{"compound": "SnSe", "space_group": "P2_1/m", "system": "nanosheet, 1 monolayer", "method": "EV93", "remark": "doubtful: the cells may differ in a second way, such as a distortion that only some of them made, so their differences needn't come from the stated change", "orientationally averaged effective hole mass (harmonic average) [m_e]": 0.118}
{"compound": "CsHIF7", "space_group": "P-1", "system": "(100) surface plane, slab thickness = 10.2 Å", "method": "r2SCAN+SOC", "electron affinity χ [eV]": 2.95}
{"compound": "CaHBr2", "space_group": "P-1", "system": "Cl substituting for Br (site 2 of 2), 1 in 16", "method": "r2SCAN+SOC", "remark": "doubtful: it includes the strain energy of another functional's geometry", "substitution energy [eV]": -0.43}
{"compound": "RbNaMg2P2", "space_group": "P4mm", "system": "Ba substituting for Rb, 1 in 8", "method": "DFT (LDA)", "remark": "doubtful: it includes the strain energy of another functional's geometry", "substitution energy [eV]": -0.29}
{"compound": "SnCo2Zr2", "system": "slab model of the (100) surface, slab thickness of about 11 Å, indexed in the ordered cell, Co atoms nearest the surface replaced with Mn", "method": "DFT-PBEsol", "WF [eV]": 3.78}
{"compound": "Ru2O5", "space_group": "C2/m", "method": "hybrid DFT (HSE06)", "electronic DOS in a window of about ±0.2 eV centered on the Fermi energy [states/eV per atom]": 0.139}
{"compound": "Ga2In5As7", "space_group": "R3m", "system": "neutral As monovacancy (V_As) (site 3 of 7), 42-atom cell, chemical potentials of the pure elements", "method": "PET-OMat-S+D3(BJ) (machine-learned potential)", "energy of formation [eV]": 2.04}
{"compound": "Sr5Bi2O2", "space_group": "P4/mmm", "method": "DFT (r2SCAN)", "orientationally averaged effective hole mass (harmonic average) [m_e]": 0.220, "isotropic shear modulus μ (Hill approximation) [GPa]": 26.73, "Young's modulus (Voigt–Reuss–Hill average) [GPa]": 67.18, "C11 [GPa]": 73.54, "C12 [GPa]": 47.65, "C13 [GPa]": 21.02}
{"compound": "Ba2Mg6In", "space_group": "C2/m", "system": "Sr substituting for Ba, 1 in 8", "method": "r2SCAN+SOC", "remark": "doubtful: it includes the strain energy of another functional's geometry", "substitution energy [eV]": 0.02}
{"compound": "ZrFe4Au", "space_group": "F-43m", "system": "Mn substituting for Fe, 1 in 16", "method": "DFT (r2SCAN)", "electronic DOS in a window of about ±0.4 eV centered on the Fermi energy [states/eV per atom]": 0.655, "spin polarization near EF [%]": -45.95, "net magnetic moment of the simulation cell (spin only) [μ_B]": 37.26, "maximum spin magnetic moment on a single atom [μ_B]": 3.250}
{"compound": "BaAg2GeS4", "space_group": "I222", "method": "HSE12", "theoretical smallest direct gap [eV]": 2.315}
{"compound": "SnV2", "space_group": "I4/mmm", "system": "(100) surface plane, slab thickness = 6.5 Å", "method": "DFT-PBEsol", "WF [eV]": 3.91}
{"compound": "SrYIr4", "space_group": "F-43m", "system": "La substituting for Sr, 1 in 4", "method": "LDA (VWN)", "electronic DOS in a window of about ±0.4 eV centered on the Fermi energy [states/eV per atom]": 0.781}
{"compound": "Al3ZnSc3Ge2", "space_group": "P-62m", "system": "(10-10) surface plane, slab thickness = 5.9 Å", "method": "DFT (LDA)", "remark": "doubtful: it includes the strain energy of another functional's geometry", "E_surf [J m⁻²]": 1.42}
{"compound": "InCu2Mg", "space_group": "Fm-3m", "system": "(110) surface plane, slab thickness = 8.9 Å", "method": "DFT (LDA)", "remark": "doubtful: it includes the strain energy of another functional's geometry", "E_surf [J m⁻²]": 1.10}
{"compound": "ordered Cd0.625Hg0.375Se0.5Te0.5", "space_group": "Pm", "system": "Ga at the Hg position (Ga_Hg) (site 1 of 3), 1 in every 6 substituted", "method": "hybrid DFT (HSE06)", "theoretical width of the largest electronic gap close to EF [eV]": 0.429, "theoretical E_gap (HOMO-LUMO) [eV]": 0.000}